| Compound | System | Method | Result |
|---|---|---|---|
| isolated system of one neutral beryllium atom and one neutral chromium atom | lowest electronic state found, spin-unrestricted | scalar-relativistic r2SCAN | ⟨S²⟩ at 2.2 Å 12.04 |
| an isolated pair of neutral Ca and Se atoms | lowest electronic state found, spin-unrestricted | scalar-relativistic r2SCAN | ⟨S²⟩ at 0.6 Å 2.01; ⟨S²⟩ at 0.7 Å 2.01; ⟨S²⟩ at 0.8 Å 2.01; ⟨S²⟩ at 0.9 Å 2.00; ⟨S²⟩ at 1 Å 2.00; ⟨S²⟩ at 1.1 Å 2.00 |
| isolated system of one neutral potassium atom and one neutral iodine atom | lowest electronic state found, spin-unrestricted | scalar-relativistic r2SCAN | ⟨S²⟩ at 2 Å 0.00; ⟨S²⟩ at 2.2 Å 0.00; ⟨S²⟩ at 2.4 Å 0.00; ⟨S²⟩ at 2.6 Å 0.00 |
| isolated system of one neutral sulfur atom and one neutral cesium atom | lowest electronic state found, spin-unrestricted | scalar-relativistic r2SCAN | ⟨S²⟩ at 0.6 Å 0.76; ⟨S²⟩ at 0.7 Å 3.76; ⟨S²⟩ at 0.8 Å 3.76; ⟨S²⟩ at 0.9 Å 3.76; ⟨S²⟩ at 1 Å 0.75; ⟨S²⟩ at 1.1 Å 0.75 |
| isolated system of one neutral scandium atom and one neutral molybdenum atom | lowest electronic state found, spin-unrestricted | scalar-relativistic r2SCAN | ⟨S²⟩ at 1.2 Å 0.75; ⟨S²⟩ at 1.3 Å 0.75; ⟨S²⟩ at 1.4 Å 0.75; ⟨S²⟩ at 1.5 Å 0.75; ⟨S²⟩ at 1.6 Å 0.76; ⟨S²⟩ at 1.8 Å 3.82 |
| isolated system of one neutral nitrogen atom and one neutral titanium atom | lowest electronic state found, spin-unrestricted | scalar-relativistic r2SCAN | ⟨S²⟩ at 0.1 Å 0.75; ⟨S²⟩ at 0.125 Å 0.75; ⟨S²⟩ at 0.15 Å 0.75; ⟨S²⟩ at 0.2 Å 0.75; ⟨S²⟩ at 0.25 Å 0.75; ⟨S²⟩ at 0.3 Å 0.75 |
| isolated system of one neutral sulfur atom and one neutral barium atom | lowest electronic state found, spin-unrestricted | scalar-relativistic r2SCAN | ⟨S²⟩ at 1.2 Å 2.01; ⟨S²⟩ at 1.3 Å 2.00; ⟨S²⟩ at 1.4 Å 0.00; ⟨S²⟩ at 1.5 Å 0.00; ⟨S²⟩ at 1.6 Å 0.15; ⟨S²⟩ at 1.8 Å 0.00 |
| isolated system of one neutral fluorine atom and one neutral rhenium atom | lowest electronic state found, spin-unrestricted | scalar-relativistic r2SCAN | ⟨S²⟩ at 0.2 Å 2.03; ⟨S²⟩ at 0.25 Å 2.03; ⟨S²⟩ at 0.3 Å 2.05; ⟨S²⟩ at 0.35 Å 2.01; ⟨S²⟩ at 0.4 Å 2.01; ⟨S²⟩ at 0.45 Å 2.01 |
| isolated system of one neutral iron atom and one neutral mercury atom | lowest electronic state found, spin-unrestricted | scalar-relativistic r2SCAN | ⟨S²⟩ at 0.8 Å 0.00; ⟨S²⟩ at 0.9 Å 0.00; ⟨S²⟩ at 1 Å 0.67; ⟨S²⟩ at 1.1 Å 6.01; ⟨S²⟩ at 1.2 Å 6.01; ⟨S²⟩ at 1.3 Å 6.01 |
| isolated system of one neutral gallium atom and one neutral molybdenum atom | lowest electronic state found, spin-unrestricted | scalar-relativistic r2SCAN | ⟨S²⟩ at 1.3 Å 3.77; ⟨S²⟩ at 1.4 Å 3.78; ⟨S²⟩ at 1.5 Å 3.79; ⟨S²⟩ at 1.6 Å 3.80; ⟨S²⟩ at 1.8 Å 3.85; ⟨S²⟩ at 2 Å 8.88 |
| isolated system of one neutral carbon atom and one neutral palladium atom | lowest electronic state found, spin-unrestricted | scalar-relativistic r2SCAN | ⟨S²⟩ at 1 Å 0.00; ⟨S²⟩ at 1.1 Å 0.00; ⟨S²⟩ at 1.2 Å 0.00; ⟨S²⟩ at 1.3 Å 0.00; ⟨S²⟩ at 1.4 Å 0.00; ⟨S²⟩ at 1.5 Å 0.00 |
| isolated system of one neutral copper atom and one neutral yttrium atom | lowest electronic state found, spin-unrestricted | scalar-relativistic r2SCAN | ⟨S²⟩ at 0.6 Å 6.01; ⟨S²⟩ at 0.7 Å 2.02; ⟨S²⟩ at 0.8 Å 2.02; ⟨S²⟩ at 0.9 Å 2.02; ⟨S²⟩ at 1 Å 2.04; ⟨S²⟩ at 1.1 Å 2.08 |